First-principles data

HgThV₂O₈ (I-4m2) was studied in r2SCAN, where its EFG V_zz (Hg) equals 10.2 ×10²¹ V/m², its electric field gradient asymmetry η at the mercury nucleus equals 0.00, its absolute value of the nuclear quadrupole coupling constant of mercury equals 95.0 MHz and its highest nuclear quadrupole resonance frequency of mercury equals 47.5 MHz.

Within r2SCAN, Li₄Ag₄Au (I4/mmm) is found to have an EFG V_zz (Au) of 26.9 ×10²¹ V/m², an electric field gradient asymmetry η at the gold nucleus of 0.00, an absolute value of the nuclear quadrupole coupling constant of gold of 356 MHz and a highest nuclear quadrupole resonance frequency of gold of 178 MHz.

K₂HgCdF₆ (P2₁/c) was studied in r2SCAN, where its EFG V_zz (Hg) equals -2.62 ×10²¹ V/m² and its electric field gradient asymmetry η at the mercury nucleus equals 0.60.

Within r2SCAN, TiPt₂Zn (I4/mmm) is found to have an EFG V_zz (Pt) of -3.22 ×10²¹ V/m² and an electric field gradient asymmetry η at the platinum nucleus of 0.00.

Within r²SCAN+U, Cu3Ir4O12 (Im-3) is found to have an EFG V_zz (Ir) of 11.5 ×10²¹ V/m² and an electric field gradient asymmetry η at the iridium nucleus of 0.00.

K2OsO2(OH)4 (I4/mmm) was studied in r2SCAN, where its EFG V_zz (Os) equals -25.4 ×10²¹ V/m² and its electric field gradient asymmetry η at the osmium nucleus equals 0.00.

Cr₅Rh₆Ir (Immm) was studied in r2SCAN, where its EFG V_zz (Ir) equals -5.47 ×10²¹ V/m², its electric field gradient asymmetry η at the iridium nucleus equals 0.86, its absolute value of the nuclear quadrupole coupling constant of iridium equals 108 MHz and its highest nuclear quadrupole resonance frequency of iridium equals 60.3 MHz.

Ag₅AuZn₄ (C2/m) was studied in r2SCAN, where its EFG V_zz (Au) equals 11.6 ×10²¹ V/m², its electric field gradient asymmetry η at the gold nucleus equals 0.45, its absolute value of the nuclear quadrupole coupling constant of gold equals 153 MHz and its highest nuclear quadrupole resonance frequency of gold equals 79.0 MHz.

Hg3InAsSCl4 (P63mc) was studied in r²SCAN+rVV10, where its EFG V_zz (Hg) equals -68.4 ×10²¹ V/m², its electric field gradient asymmetry η at the mercury nucleus equals 0.09, its absolute value of the nuclear quadrupole coupling constant of mercury equals 640 MHz and its highest nuclear quadrupole resonance frequency of mercury equals 321 MHz.

Cs₂AgHg₂Br₈ (C2/m) was studied in r²SCAN+rVV10, where its EFG V_zz (Hg) equals -47.6 ×10²¹ V/m², its electric field gradient asymmetry η at the mercury nucleus equals 0.21, its absolute value of the nuclear quadrupole coupling constant of mercury equals 445 MHz and its highest nuclear quadrupole resonance frequency of mercury equals 224 MHz.

Within r²SCAN+rVV10, BaLaAuSe3 (Cmcm) is found to have an EFG V_zz (Au) of -9.49 ×10²¹ V/m², an electric field gradient asymmetry η at the gold nucleus of 0.78, an absolute value of the nuclear quadrupole coupling constant of gold of 126 MHz and a highest nuclear quadrupole resonance frequency of gold of 68.9 MHz.

Ba₂AuZn₆Al (C2/m) was studied in r2SCAN, where its EFG V_zz (Au) equals 11.8 ×10²¹ V/m² and its electric field gradient asymmetry η at the gold nucleus equals 0.81.